Computed values

Q: What does HSE give for N-decorated O vacancy near the interface of amorphous Al₂O₃ on amorphous InGaZnO₄ (6.4 Å into the amorphous InGaZnO4 from interface 1) (remark: one site in one model; its depth differs with its charge)?
A: The net spin moment, q = +1 is 0.00 μB, the shortest bond distance from the N atom, to a neighbouring O, charge state +1 is 1.45 Å and the IAO charge of the N atom, charge state +1 is -0.68 e.

Task: estimate the r²SCAN+rVV10 result for one Hf atom on a substrate-free 1H-WS₂ single layer with an isolated S vacancy in the upper atomic plane of S (remark: not checked against measurements).
Answer: top-to-bottom penetration barrier (E_b) from the as-landed adsorbed state 6.38 eV and activation energy for passing through the sheet from below, starting from the landing site 2.74 eV

Q: What does r²SCAN+rVV10 give for a free-standing (111) film of 5 cation layers cut from polar orthorhombic (Pca21) HfO2 (polar axis c, with 1 NH3 taken up on each face per 45 Å² cell) (remark: not checked against measurements; includes the effect of the field from its faces' net charge)?
A: The surface excess energy per unit area relative to the parent crystal and gaseous NH₃ at 0 K, averaged over both sides is 1.217 J/m2, the formation energy relative to monoclinic P21/c bulk and gas-phase NH₃ at 0 K is 386.0 meV per cation and the ΔE_ads per NH₃ vs. the bare slab (exothermic if negative) is -1.531 eV.

Q: What does GGA-PBEsol give for PbTiO₃ perovskite ((001) film at +2% biaxial strain, space group Amm2, pseudocubic axes a ≤ b, single domain at 0 K and fixed strain) (remark: the same calculation in r2SCAN+rVV10 missed its lab check; the cell is polar, so this may be a frozen ferroelectric's response)?
A: The cross-plane relative permittivity ε_r from the D–E chord between ±1 MV/cm is 119, the through-thickness polarization induced by a 1 MV/cm field is 10.48 μC cm⁻² and the energy-storage density W at 1 MV/cm normal to the film is 5.18 J/cm³.

Task: estimate the HSE result for As replacing C in 3C-SiC (space group #216) (remark: a further charge may be stable; this method missed its lab check).
Answer: most positive stable charge 1 e and minimum stable charge q_min 0.00 e

Q: What does LAK with a full core hole on r²SCAN geometries give for an O atom (neighbours Ga at 1.90 Å (which has 3 O), Ga at 1.91 Å (4 O), Zn at 2.17 Å (5 O), In at 2.19 Å (5 O); 2.96 Å from the defect) at an O vacancy (charge 0; the missing O was bonded to 1 In and 2 Ga; nearest metals Ga at 1.5 Å, Ga at 1.6 Å, In at 2.7 Å, Zn at 3.3 Å and In at 3.5 Å) in amorphous InGaZnO_x (In/Ga/Zn molar ratio 1/3/2) (1 eV broadening, energy scale calibrated to ZnO's measured peak) (remark: not checked against measurements; a learned potential made the glass)?
A: The O K-edge σ_abs at peak 1 of 2 is 1.10 Mb and the absolute height of the 2nd of 2 peaks in the oxygen K-edge absorption spectrum is 0.35 Mb.

Task: estimate the r²SCAN+rVV10 result for a full inhibitor layer of acetone (bound by acetone → C3H5O* + ½ H2) on pristine W(110) (1.48 nm² cell, 4.7 molecules per nm²).
Answer: maximum opening diameter after the weakest-bound molecule is lost 3.5 Å, projected vdW area of the molecules per unit surface area, overlaps counted once 0.95, widest opening diameter 1.5 Å and average height of each molecule's highest atom above the surface 4.3 Å

Task: estimate the r²SCAN on HSE06 geometries result for As replacing Al in wurtzite AlN (charge -3, spin 1/2, about C1 symmetry, nucleus: Al with 4 N at 1.87 to 1.95 Å and 1 As at 2.52 Å, 2.52 Å from the atom with the most spin) (remark: this charge is never the stable one; the isotropic part lacks core polarization).
Answer: ²⁷Al Fermi contact coupling A_iso 31.6 MHz and ²⁷Al anisotropic hyperfine constant b (A∥ = a + 2b) 8.95 MHz